First-principles data

At the transition-state theory on RPBE with r²SCAN+rVV10's prefactor level, a single Fe atom adsorbed on Ta(110) (remark: the same calculation in r2SCAN+rVV10 missed its lab check on barriers; functionals disagree on its spin) shows a hop frequency per pathway in the easiest direction at 25 °C of 36000 s⁻¹, a hop frequency per pathway in the easiest direction at 100 °C of 1.3e+06 s⁻¹, a hop frequency per pathway in the easiest direction at 250 °C of 8.2e+07 s⁻¹ and a hop frequency per pathway in the easiest direction at 400 °C of 8.1e+08 s⁻¹. At the transition-state theory on r²SCAN+rVV10 with RPBE's prefactor level, a single Au adatom on Ni(111) under 1.5% of biaxial compression (remark: not checked against measurements) shows a hop frequency per pathway in the easiest direction at 25 °C of 3.3e+10 s⁻¹. At the transition-state theory on r²SCAN+rVV10 with PBEsol's prefactor level, a single Cl atom adsorbed on W(211) (remark: this method missed its lab check on barriers; the program warned about an electronic state; the slab's magnetism may be an artefact) shows a hop frequency per pathway in the easiest direction at 25 °C of 16000 s⁻¹, a hop frequency per pathway in the easiest direction at 100 °C of 810000 s⁻¹, a hop frequency per pathway in the easiest direction at 250 °C of 7.3e+07 s⁻¹ and a hop frequency per pathway in the easiest direction at 400 °C of 8.8e+08 s⁻¹. At the transition-state theory on rev-vdW-DF2 with r²SCAN+rVV10's prefactor level, a single Hf adatom on bare TiC(100) (remark: the same calculation in r2SCAN+rVV10 missed its lab check on barriers) shows a hop frequency per pathway in the easiest direction at 25 °C of 6000 s⁻¹, a hop frequency per pathway in the easiest direction at 100 °C of 410000 s⁻¹, a hop frequency per pathway in the easiest direction at 250 °C of 5.1e+07 s⁻¹ and a hop frequency per pathway in the easiest direction at 400 °C of 7.5e+08 s⁻¹. According to transition-state theory on RPBE with PBEsol's prefactor, a single Mn atom adsorbed on Ru(10$\bar{1}$0) (remark: the same calculation in r2SCAN+rVV10 missed its lab check on barriers; the slab's magnetism may be an artefact; only a scale, as the barrier is under 3 kT) has a hop frequency per pathway in the easiest direction at 250 °C of 3e+11 s⁻¹ and a hop frequency per pathway in the easiest direction at 400 °C of 5.3e+11 s⁻¹. At the transition-state theory on rev-vdW-DF2 with r²SCAN+rVV10's prefactor level, a single Fe adatom on clean TaC(100) (remark: the same calculation in r2SCAN+rVV10 missed its lab check on barriers) shows a hop frequency per pathway in the easiest direction at 25 °C of 3.3e+07 s⁻¹, a hop frequency per pathway in the easiest direction at 100 °C of 2.7e+08 s⁻¹, a hop frequency per pathway in the easiest direction at 250 °C of 3e+09 s⁻¹ and a hop frequency per pathway in the easiest direction at 400 °C of 1.1e+10 s⁻¹. At the transition-state theory on PBEsol with r²SCAN+rVV10's prefactor level, a single Al adatom on Au(111) under 1.5% of biaxial compression (remark: not checked against measurements) shows a hop frequency per pathway in the easiest direction at 25 °C of 4.4e+10 s⁻¹ and a hop frequency per pathway in the easiest direction at 100 °C of 1.1e+11 s⁻¹. According to transition-state theory on r²SCAN+rVV10 with PBEsol's prefactor, a single Mg adatom on Rh(111) (remark: this method missed its lab check on barriers; the slab's magnetism may be an artefact; only a scale, as the barrier is under 3 kT) has a hop frequency per pathway in the easiest direction at 100 °C of 1.8e+11 s⁻¹, a hop frequency per pathway in the easiest direction at 250 °C of 3.9e+11 s⁻¹ and a hop frequency per pathway in the easiest direction at 400 °C of 6e+11 s⁻¹. At the transition-state theory on RPBE with rev-vdW-DF2's prefactor level, an isolated Na adatom on clean β-Mo$_{2}$N(001) (remark: the same calculation in r2SCAN+rVV10 missed its lab check on barriers) shows a hop frequency per pathway in the easiest direction at 25 °C of 1.6e+10 s⁻¹ and a hop frequency per pathway in the easiest direction at 100 °C of 4.2e+10 s⁻¹. At the transition-state theory on RPBE with r²SCAN+rVV10's prefactor level, a single V atom adsorbed on Pt(100) (remark: the same calculation in r2SCAN+rVV10 missed its lab check on barriers; functionals disagree on its spin) shows a hop frequency per pathway in the easiest direction at 25 °C of 1.8e-10 s⁻¹, a hop frequency per pathway in the easiest direction at 100 °C of 5.9e-06 s⁻¹, a hop frequency per pathway in the easiest direction at 250 °C of 0.86 s⁻¹ and a hop frequency per pathway in the easiest direction at 400 °C of 620 s⁻¹. At the transition-state theory on r²SCAN+rVV10 level, an isolated Cu adatom on Ag(111) under 3% biaxial tensile strain (remark: not checked against measurements) shows a hop frequency per pathway in the easiest direction at 25 °C of 9.5e+10 s⁻¹. At the transition-state theory on RPBE with r²SCAN+rVV10's prefactor level, a single Mo adatom on Al(111) with Zr in a quarter of its top layer (remark: not checked against measurements; a lower route may have been missed; the adatom is metastable, as it's lower once it enters or rearranges the surface; functionals disagree on its spin; the added element's arrangement is assumed) shows a hop frequency per pathway in the easiest direction at 25 °C of 4.9e+09 s⁻¹, a hop frequency per pathway in the easiest direction at 100 °C of 1.7e+10 s⁻¹ and a hop frequency per pathway in the easiest direction at 250 °C of 7.4e+10 s⁻¹. At the transition-state theory on PBEsol level, a single Co adatom on Cu(100) with a quarter monolayer of N (remark: not checked against measurements; the adatom is metastable, as it's lower once it enters or rearranges the surface; the added element's arrangement is assumed; the prefactor is assumed, and may be tenfold off) shows a hop frequency per pathway in the easiest direction at 25 °C of 4.4e+06 s⁻¹, a hop frequency per pathway in the easiest direction at 100 °C of 9.4e+07 s⁻¹, a hop frequency per pathway in the easiest direction at 250 °C of 3.4e+09 s⁻¹ and a hop frequency per pathway in the easiest direction at 400 °C of 2.6e+10 s⁻¹. At the transition-state theory on HSE06//r²SCAN+rVV10 with r²SCAN+rVV10's prefactor level, an isolated Ga adatom on single-layer WSe$_{2}$ (remark: the same calculation in r2SCAN+rVV10 missed its lab check on barriers; only a scale, as the barrier is under 3 kT) shows a hop frequency per pathway in the easiest direction at 100 °C of 9.5e+10 s⁻¹, a hop frequency per pathway in the easiest direction at 250 °C of 2.1e+11 s⁻¹ and a hop frequency per pathway in the easiest direction at 400 °C of 3.3e+11 s⁻¹. At the transition-state theory on RPBE with r²SCAN+rVV10's prefactor level, one adsorbed Pt atom on a (111)-oriented Ir substrate compressed by 1.5% along both in-plane directions (remark: not checked against measurements) shows a hop frequency per pathway in the easiest direction at 25 °C of 1e+08 s⁻¹, a hop frequency per pathway in the easiest direction at 100 °C of 7.1e+08 s⁻¹, a hop frequency per pathway in the easiest direction at 250 °C of 6.6e+09 s⁻¹ and a hop frequency per pathway in the easiest direction at 400 °C of 2.3e+10 s⁻¹. According to transition-state theory on RPBE with r²SCAN+rVV10's prefactor, one adsorbed Ni atom on a (110)-oriented Mo substrate compressed by 1.5% along both in-plane directions (remark: not checked against measurements) has a hop frequency per pathway in the easiest direction at 25 °C of 550000 s⁻¹, a hop frequency per pathway in the easiest direction at 100 °C of 1.1e+07 s⁻¹, a hop frequency per pathway in the easiest direction at 250 °C of 3.3e+08 s⁻¹ and a hop frequency per pathway in the easiest direction at 400 °C of 2.2e+09 s⁻¹.